First-principles data

At the PBEsol level, Zn substituting for Al in NbRu3Al2 [P4/mmm] (1 in 8) (remark: doubtful) shows an energy of substitution of 1.5 eV. At the HSE06 level, RbNbCl6 [R-3] (remark: doubtful) shows an electron effective mass of 1.91 m0. At the r2SCAN level, Si-site Ge (Ge_Si) (site 4 of 4) in PtSi4P4 [P1, triclinic] (1 in 16) shows a unit-cell edge length a of 5.113 Å, a unit cell dimension b of 5.942 Å, a cell length c of 6.166 Å, an average distance from the dopant site to its 4 nearest neighbors of 2.373 Å and a lattice volume change on a per-atom basis of 0.581 %. According to PBEsol, Ti-site Ta (Ta_Ti) (site 2 of 2) in Ti4SnC2P [P-6m2, hexagonal] (1 in 16) has an energy of substitution of 0.4 eV. At the optB86b-vdW level, a neutral native Au interstitial (Au_i) in Ba2Pt3AuGa4 [P-4m2, tetragonal] (30-atom cell, from the pure elements) (remark: doubtful: it includes the strain energy of another functional's geometry) shows a defect formation enthalpy ΔH_f of 1.1 eV. At the HSE06 level, the ZrAg2In(110) surface [Fm-3m, cubic] (4.7 Å film) shows a computed band gap of 0.0 eV. At the r²SCAN+rVV10 level, Ti-site Zr (Zr_Ti) in MnTiVSe4 [P1, triclinic] (1 in 4) (remark: doubtful: it includes the strain energy of another functional's geometry) shows an energy of substitution of -0.6 eV. According to r2SCAN, Fe-site Re (Re_Fe) in LiLa2FeO6 [R-3, rhombohedral] (1 in 4) (remark: not the ground state) has a unit-cell edge length a of 5.476 Å, a cell length c of 13.25 Å, an average distance from the dopant site to its 6 nearest neighbors of 1.869 Å and a lattice volume change on a per-atom basis of 2.312 %. According to PBEsol, a neutral Ti vacancy (V_Ti) (site 2 of 2) in Ti3CrN4 [R-3m, rhombohedral] (32-atom cell) has an average displacement of first-nearest-neighbor atoms away from the defect site of 0.064 Å and a displacement d_max of the most displaced host atom of 0.102 Å. At the rev-vdW-DF2 level, C-site N (N_C) in LuB2C2 [P4/mbm, tetragonal] (12.5% N) shows a D(E) averaged from about 0.4 eV below to about 0.4 eV above E_F of 0.176 states/eV per atom. According to optB88-vdW, TaW3S3Se5 [Cm] has a D(E) averaged from about 0.4 eV below to about 0.4 eV above E_F of 0.302 states/eV per atom. At the HSE06 level, a neutral Ge vacancy (V_Ge) in Y4GeSnSe2 [I-4m2, tetragonal] (32-atom cell) shows a D(E) averaged from about 0.4 eV below to about 0.4 eV above E_F of 0.209 states/eV per atom. According to HSE06, neutral antisite Pd on the Nb sublattice (Pd_Nb) (next to 9 Nb and 5 Pd) in Nb5Pd2 [I4/mmm, tetragonal] (35-atom cell) has a D(E) averaged from about 0.4 eV below to about 0.4 eV above E_F of 0.735 states/eV per atom. According to LDA, the Ag9Cu(110) surface [P4/m, tetragonal] (9.0 Å film) (remark: doubtful: it includes the strain energy of another functional's geometry) has a γ_surf of 1.7 J m-2. According to r²SCAN+D3(BJ), a sheet of WReTe4 [P-1] (1 layer) has a D(E) averaged from about 0.2 eV below to about 0.2 eV above E_F of 0.315 states/eV per atom. According to r2SCAN, a neutral Ta vacancy (Vac_Ta) in Ta2VPd9 [P4/mmm, tetragonal] (24-atom cell) (remark: not the ground state; doubtful: the average over energy may be far from the value at the Fermi level itself, and can even change the other way) has a D(E) averaged from about 0.4 eV below to about 0.4 eV above E_F of 0.449 states/eV per atom.